We ran DFT-PBEsol on Sc2O2S (space group P63/mmc) and found that its cell parameter a is 3.509 Å and its c is 12.46 Å. Measurements on it find a = 3.52, c = 12.519 Å.
When Zr substituting for Hf in rock-salt HfC (space group Fm-3m) (1 in 16) is calculated with DFT-PBE (remark: doubtful), the electronic density of states near the Fermi level (within about 0.4 eV) is 0.141 states/eV per atom.
When ScInN2 (space group P3m1) is calculated with DFT-PBEsol (remark: doubtful), the hole effective mass (harmonic mean over directions) is 0.561 mₑ.
We ran r2SCAN+rVV10 on GeBiSbTe4 (space group R3m, #160) and found that its hole effective mass (harmonic mean over directions) is 0.059 mₑ.
We ran r2SCAN+SOC on In substituting for C in CSi7 (space group Pmm2) (1 in 4) and found that its substitutional energy is 0.23 eV.
When a (110)-oriented surface of chalcopyrite copper indium selenide (t_film = 8.2 Å) is calculated with PET-OMat-S (machine-learned potential), the surface energy γ is 0.32 J m⁻².
We ran DFT (LDA) on a (100)-oriented surface of intermetallic Mn2Au5 (space group C2/m, #12) (t_film = 13.5 Å) and found that its vacuum work function is 4.88 eV.
We ran revTPSS on palladium at the nickel position in intermetallic Fe3Co2Ni (space group P4/mmm, #123) (1/4 substitution) (remark: doubtful: it includes the strain energy of another functional's geometry) and found that its substitutional energy is 0.37 eV.
We ran AM05 on a neutral tin-on-lead antisite defect (next to 4 S and 2 Se) in Sn4Pb2S3Se3 (space group Pm, #6) (24 atoms per supercell, pure elements as reference) (remark: doubtful: it includes the strain energy of another functional's geometry) and found that its ΔEf is 0.19 eV.
When In2GaBAl4N8 (space group Cm, #8) is calculated with PET-OMAD-S (machine-learned potential), the K0 is 183 GPa.
We ran DFT (LDA) on lithium at the gold position in A15 AuTi3 (1/8 substitution) and found that its electronic density of states near the Fermi level (within about 0.4 eV) is 1.209 states/eV per atom.
We ran DFT-PBE on In2GaAlSb4 (indium gallium aluminum antimonide) (space group Cm, #8) and found that its smallest interatomic separation is 2.692 Å.
When a nanosheet of InSb3Te6 is calculated with PBE+D3 (remark: doubtful), the E_vac − E_VBM is 4.81 eV.
When a (101)-oriented surface of CaCo2As2 (calcium cobalt arsenide) (space group I4/mmm, #139) (t_film = 3.7 Å) is calculated with DFT (LDA) (remark: doubtful: it includes the strain energy of another functional's geometry), the surface energy γ is 1.24 J m⁻².
When a slab cut parallel to the (110) plane of columbium (Nb) (roughly 12 Å in thickness, outermost Nb sites occupied by Fe) is calculated with WC, the electronic density of states near the Fermi level (within about 0.2 eV) is 1.452 states/eV per atom, the spin polarization near EF is -30.26 % and the largest single-site spin moment (m_max) is 2.468 Bohr magnetons.
We ran HSEsol on silver at the silicon position in GeSiO4 (space group Cmmm, #65) (1/4 substitution) (remark: doubtful: a missing or small moment may come from starting with too little spin, or none) and found that its calculated largest energy gap near the Fermi level is 1.979 eV, its calculated energy separation between the highest filled and lowest empty states is 0.000 eV, its total spin moment ms of the cell is 0.000 Bohr magnetons and its largest single-site spin moment (m_max) is 0.000 Bohr magnetons.
We ran PET-OMat-S (machine-learned potential) on beryllium at the gallium position (site 1 of 3) in Ga3In2AsN4 (space group P1, #1) (1/9 substitution) and found that its substitutional energy is 0.20 eV.
When a (100)-oriented surface of K4OI2 (space group I4/mmm, #139) (t_film = 5.4 Å) is calculated with PBE+D3(BJ), the E_vac − E_VBM is 2.74 eV.
When a (010)-oriented surface of Hf3O8 (hafnium oxide) (space group Cmmm, #65) (t_film = 5.6 Å) is calculated with DFT-PBEsol, the electronic density of states near the Fermi level (within about 0.2 eV) is 1.058 states/eV per atom.
We ran DFT-PBE on a neutral gallium vacancy (site 2 of 2) in GaAl2N3 (gallium aluminum nitride) (space group Cm, #8) (calculated in a cell of 24 atoms) and found that its average outward relaxation of the first-neighbor shell around the defect is 0.161 Å and its maximum host-atom displacement Δr_max is 0.194 Å.
We ran PBE+D3(BJ) on a neutral interstitial oxygen atom in CdCl2-type cadmium dibromide (in the bromine-rich limit, using a cell of 36 atoms) and found that its ΔEf is 0.62 eV.
We ran DFT-PBEsol on a (11-20)-oriented surface of δ-tungsten mononitride (t_film = 10.0 Å) and found that its electronic density of states near the Fermi level (within about 0.2 eV) is 0.495 states/eV per atom.
We ran DFT-PBE on a (010)-oriented surface of intermetallic NiCuAl2 (space group Cm, #8) (t_film = 5.8 Å) and found that its surface energy γ is 1.70 J m⁻².
We ran DFT-HSE06 on a (100)-oriented surface of tetragonal zirconium(IV) oxide (t_film = 5.4 Å) and found that its calculated E_gap is 4.10 eV. Experiment gives bulk ZrO2 (tetragonal, P42/nmc) a band gap of 5.8 eV.
We ran PBE+D3(BJ) on Bi3Sb3SeS2Te6 (space group Cm, #8) and found that its D_calc is 7.043 g/cm³, its mean NN distance is 2.975 Å, its cell parameter a is 7.293 Å, its cell length b is 12.63 Å, its c is 10.03 Å and its angle between the a and c axes of the conventional cell is 104.0 °.
When GaInO3 (gallium indium oxide) (space group R32, #155) is calculated with DFT-PBEsol, the enthalpy of formation is -1.74 eV/atom.
When a neutral cesium vacancy in Cs2SrV4O12 (cesium strontium vanadium oxide) (space group P4/mmm, #123) (38 atoms per supercell, pure elements as reference) is calculated with DFT-PBEsol (remark: doubtful: it includes the strain energy of another functional's geometry), the ΔEf is 5.31 eV.
We ran DFT-PBEsol on a slab cut parallel to the (110) plane of intermetallic IrCuAl2 (roughly 8 Å in thickness, outermost Al sites occupied by Ta) and found that its electronic density of states near the Fermi level (within about 0.2 eV) is 0.645 states/eV per atom.
We ran MACE-MPA-0 (machine-learned potential) on intermetallic Co10AgPd3 (space group Pm, #6) and found that its aggregate shear-wave velocity VS is 2.962 km s⁻¹ and its θD from the mean sound velocity is 423.1 K.
When B2 CoFe (space group Pm-3m, #221) is calculated with DFT-PBEsol, the cell parameter a is 2.802 Å, the D_calc is 8.668 g/cm³, the mean NN distance is 2.426 Å and the average distance between Fe and its 8 nearest neighbours is 2.426 Å. Experimentally, CoFe (Pm-3m) has a = 2.86 Å (wairauite) and a density of 8.2 g/cm³ (wairauite).
We ran DFT-PBEsol on a neutral vacancy in elemental silicon (Si) (space group Ia-3, #206) (32 atoms per supercell, pure elements as reference) and found that its ΔEf is 1.71 eV. Experimentally, Si (Fd-3m) has a vacancy formation energy of 3.6 eV (error 0.5 eV).
We ran DFT-r2SCAN on the (100) surface of TiMo (space group Cmmm) (4.7 Å film) and found that its electronic density of states near the Fermi level (within about 0.2 eV) is 1.179 states/eV per atom.